First-principles data

HSE06 ΔSCF on r²SCAN+rVV10 geometries gives an O atom (in C3H9O3Si; bonded to O and C; accepting an H bond from O) of the adsorbed product of the step O-SiMe3* + O3 → O-SiMe2(OOOMe)* (earlier: SiMe3(NMe2) binds at O-H and loses NMe2 as HNMe2) on (101)-oriented α-cristobalite SiO2 with a single-silanol surface concentration of 4.9 × 10¹⁴ cm⁻² (surface coverage 0.61 nm⁻²) (remark: not checked against measurements; the product may have lower forms; less sure, as electrons probably drifted into a level that the hole pulls down) a core-level O 1s binding-energy shift (relative to O bonded to O in gaseous O3) of -1.48 eV.

LAK on r²SCAN geometries gives an In atom (neighbours O at 2.02, 2.08, 2.10, 2.27 and 2.35 Å; nearest metal In at 3.28 Å; 6.81 Å from the defect) at an O vacancy holding one H (charge 0; as H on metal; the missing O was bonded to 2 In and 1 Zn; nearest metals In at 1.8 Å, In at 2.0 Å, In at 2.6 Å, Ga at 3.2 Å and Ga at 3.3 Å) in amorphous phase of InGaZnO4 (270 K/ps quench) (remark: a learned potential made the glass; this form is never the stable one in HSE06) a net s spin on the atom (in its PAW sphere) of 0.002 electrons, a net p spin on the atom (in its PAW sphere) of 0.001 electrons and a net d spin on the atom (in its PAW sphere) of 0.000 electrons.

r²SCAN+rVV10 gives a lone tungsten adatom on a pseudomorphic Ag monolayer film on Mo(110) (remark: this method missed its lab check on metal adatoms; the clean slab's structure differs between functionals; the added element's arrangement is assumed) an adsorption energy from the free atom (negative if bound) of -2.739 eV.

rev-vdW-DF2 predicts that the reaction CH2C(C)C(C)CHCHC* → CH2C(C)CCHCHC* + C* on Ru(0001) has a C-C distance in the transition state (breaking bond) of 2.47 Å, a magnitude of the transition state's imaginary frequency (rigid slab) of 24 cm-1, a net Bader charge on the adsorbate in the transition state of -1.69 e and a zero-point correction to the forward barrier of -0.07 eV.

r²SCAN+rVV10 predicts that Si(110), with one H on each top Si atom, after adsorbing 4.8 HCl per nm² (1.25 nm² cell) (remark: a rebuilt layer, which a real surface needn't reach; this method missed its lab check on level shifts) has a shift of the vacuum level from the unmodified surface (against the potential deep in the slab) of 0.81 eV.

r²SCAN molecular dynamics gives one impact of a neutral 35 eV Ar atom on monoclinic-phase HfO2(-111) without adsorbates (incident along the normal, aimed at a point 0.1 Å from the highest atom, which is O, on a line that passes 0.10 Å from O at the top and 1.82 Å from Hf 0.9 Å below the top, slab at 0 K, depths below the host's highest atom, negative above it) (remark: one trajectory, not a mean) a kinetic energy of the projectile (at 57.4 fs) of 0.29 eV, a kinetic energy of the projectile (at 98 fs) of 0.39 eV, a kinetic energy of the projectile (at 137.3 fs) of 0.64 eV, a kinetic energy of the projectile (at 171 fs) of 0.71 eV and a kinetic energy of the projectile (at 205.6 fs) of 0.70 eV.

HSE06 ΔSCF on r²SCAN+rVV10 geometries gives a C atom (in C2H11AlHfN3; bonded to 3 H and Al; C-Al 1.97 Å) of the adsorbed product of the step Hf-N-H* + AlMe3 → Hf-N-AlMe2* + CH4 (earlier: HfCl4 binds at N-H and loses Cl as HCl, then NH3 replaces the grafted group's Cl with NH2, releasing HCl (three times)) on (0001)-oriented β-Si3N4 with surface concentrations of 6.0 × 10¹⁴ NH2/cm² and 6.0 × 10¹⁴ NH/cm² (surface coverage 0.67 nm⁻²) (remark: its lab check passed, but had no case like this; the product may have lower forms) a core-level C 1s binding energy (from the vacuum level of the adsorbate-free surface, calibrated to one measured line) of 286.83 eV.